wurtzite GaN co-doped with Mg (16.7% of cation sites) and Sn (16.7% of cation sites), no applied stress, one SQS realization with cell contents Ga32Mg8Sn8N48 / r2SCAN+rVV10 (remark: the same calculation in HSE06 missed its lab check) / calculated energy band gap (counting any defect levels): 1.13 eV
Fe-substituted wurtzite AlN (16.7% cation-site substitution), zero external stress, single Al40Fe8N48 SQS cell, concerted ferroelectric switching via layered hexagonal geometry / HSE06 on r2SCAN+rVV10 geometries (remark: an electronic state is unsure; a structure wasn't relaxed in its final electronic state) / calculated energy band gap (at the transition state): 1.92 eV
polar Pca2₁ Hf0.5Zr0.5O2 containing Be on 3.12% of cation sites together with compensating O-site vacancies on 1.56% of O sites, (111) thin film, in-plane biaxial strain -2%, one Zr16Hf15BeO63 quasirandom supercell, homogeneous ferroelectric switching with the path passing through the tetragonal polymorph / HSE06 on r2SCAN+rVV10 geometries (remark: the tetragonal structure is distorted) / calculated energy band gap (at the transition state): 5.53 eV
polar Pca2₁ Hf0.5Zr0.5O2 containing Tb on 12.5% of cation sites together with compensating O-site vacancies on 3.12% of O sites, no applied stress, one quasirandom Hf14Zr14Tb4O62 supercell, single-domain homogeneous reversal, Pbcm-mediated, O crossing from one side of the cation planes to the other / HSE06 on r2SCAN+rVV10 geometries (remark: 4f levels left out) / calculated energy band gap (at the transition state): 4.79 eV
P21/c HfO2 with 6.25% of the cations replaced by Mg, charge-balanced by O vacancies at 3.12% site concentration, on a (111) polar-phase template at -2% epitaxial strain, in its own energetically favored orientation, one Hf30Mg2O62 quasirandom configuration / HSE06 on r2SCAN+rVV10 geometries (remark: not checked against measurements; the monoclinic phase is strongly distorted) / calculated energy band gap (counting any defect levels): 5.63 eV
antipolar Pbca-HfO2 with 6.25% of the host cations replaced by lanthanum and 6.25% by tantalum, on a (001) polar-phase template at -2% epitaxial strain, in its own energetically favored orientation, one Hf28La2Ta2O64 quasirandom configuration / HSE06 on r2SCAN+rVV10 geometries (remark: not checked against measurements) / calculated energy band gap (counting any defect levels): 5.18 eV
rock salt AlN with P on 8.33% of the anion sites, stress-free, Al48P4N44 cell / r2SCAN+rVV10 (remark: the same calculation in HSE06 missed its lab check) / calculated energy band gap (counting any defect levels): 2.30 eV
tetragonal (P42/nmc) HfO2 with La on 12.5% of the cation sites, Si on 6.25% of the cation sites and compensating vacancies on 3.12% of the O sites, stress-free, one quasi-random Hf26La4Si2O62 cell / HSE06 (remark: not checked against measurements; the tetragonal cell is distorted, and is tetragonal only on average) / calculated energy band gap (counting any defect levels): 5.88 eV
Mg-substituted wurtzite ZnS (50% cation-site substitution), cell relaxed to zero stress, single Zn24Mg24S48 SQS, lowest-energy polarization inversion path found with no imposed uniformity, 48 f.u. / HSE06 on r2SCAN+rVV10 geometries / calculated energy band gap (at the transition state): 3.70 eV
polar orthorhombic (Pca21) Hf0.5Zr0.5O2 with Sn on 6.25% of the cation sites, (111) film at 0% biaxial strain, one quasi-random Hf15Zr15Sn2O64 cell, uniform polarization reversal through the tetragonal structure / HSE06 on r2SCAN+rVV10 geometries / calculated energy band gap (at the transition state): 5.67 eV
5-layer stack of H-MoTe2 in AbA BcB AbA CaC AbA stacking, anion positions in capital letters, lowest atomic plane first / LDA (remark: not checked against measurements) / calculated energy band gap: 0.74 eV
Dy-substituted wurtzite GaN (4.17% cation-site substitution), cell relaxed to zero stress, single Ga46Dy2N48 SQS, lowest-energy polarization inversion path found with no imposed uniformity, 48 f.u. / HSE06 on r2SCAN+rVV10 geometries (remark: 4f levels left out) / calculated energy band gap (at the transition state): 3.03 eV
Ca-substituted wurtzite ZnS (25% cation-site substitution), no applied stress, one SQS realization with cell contents Zn36Ca12S48 / HSE06 on r2SCAN+rVV10 geometries (remark: this method missed its lab check) / calculated energy band gap (counting any defect levels): 3.45 eV
a (111) superlattice of perovskite SrZrO3 and BaZrO3, 3 and 1 cation planes in turn, stress-free, space group P21 / DD-PBE0 on r2SCAN+rVV10 geometries (remark: not checked against measurements) / calculated energy band gap: 5.61 eV
monolayer ZrSSe on monolayer SnS2, S-Zr-Se from the bottom, in AbC AbC stacking, sites labeled bottom to top, uppercase for anions and lowercase for cations, strained to the same lattice parameter / HSE06 on r2SCAN+rVV10 geometries (remark: not checked against measurements) / calculated energy band gap: 1.22 eV
polar orthorhombic ZrO2 (space group Pca2_1) with 6.25% of the cations replaced by Sc and 3.12% by W, stress-free cell, one SQS of composition Zr29Sc2WO64, uniform +P to -P reversal, polar ↔ spacer layers / HSE06 on r2SCAN+rVV10 geometries (remark: the band's highest image may be no saddle; another path to the same state is lower) / calculated energy band gap (at the transition state): 4.59 eV
wurtzite GaN co-doped with Be (25% of cation sites) and Ge (25% of cation sites), no applied stress, one SQS realization with cell contents Ga24Be12Ge12N48 / HSE06 (remark: this method missed its lab check) / calculated energy band gap (counting any defect levels): 3.25 eV
P21/c HfO2 with 6.25% of the cations replaced by Ho, charge-balanced by O vacancies at 1.56% site concentration, no applied stress, one SQS realization with cell contents Hf30Ho2O63 / HSE06 on r2SCAN+rVV10 geometries (remark: not checked against measurements; 4f levels left out) / calculated energy band gap (counting any defect levels): 5.36 eV
La/Al co-doped BaTiO3 perovskite (1 La replacing Ba and 1 Al replacing Ti per 8 f.u.), R3m, one SQS, σij = 0 / DD-PBE0 on r2SCAN+rVV10 geometries (remark: not checked against measurements) / calculated energy band gap: 3.59 eV
wurtzite Al0.67Sc0.33N co-doped with Mg (4.17% of cation sites) and Ti (4.17% of cation sites), no applied stress, one SQS realization with cell contents Al28Sc16Ti2Mg2N48 / HSE06 on r2SCAN+rVV10 geometries (remark: this method missed its lab check) / calculated energy band gap (counting any defect levels): 3.80 eV
anatase TiO2 with 1 In for Ti and 1 Ta for Ti in 16 formula units, lowest arrangement found, stress-free, space group Pm / DD-PBE0 on r2SCAN+rVV10 geometries (remark: not checked against measurements) / calculated energy band gap: 3.58 eV
rock salt Al0.67Sc0.33N with As on 4.17% of the anion sites, no applied stress, one SQS realization with cell contents Al32Sc16N46As2 / HSE06 on r2SCAN+rVV10 geometries (remark: this method missed its lab check) / calculated energy band gap (counting any defect levels): 1.46 eV
monoclinic (P21/c) HfO2 with Al on 12.5% of the cation sites and compensating vacancies on 3.12% of the O sites, clamped to the polar phase's (111) plane at +2% biaxial strain, in its own lowest orientation, one quasi-random Hf28Al4O62 cell / HSE06 on r2SCAN+rVV10 geometries (remark: not checked against measurements; the monoclinic phase is strongly distorted) / calculated energy band gap (counting any defect levels): 5.50 eV
layered hexagonal (held flat) Al0.67Sc0.33N with Mg on 4.17% of the cation sites and Hf on 4.17% of the cation sites, stress-free, one quasi-random Al28Sc16Hf2Mg2N48 cell / HSE06 on r2SCAN+rVV10 geometries (remark: this method missed its lab check) / calculated energy band gap (counting any defect levels): 2.55 eV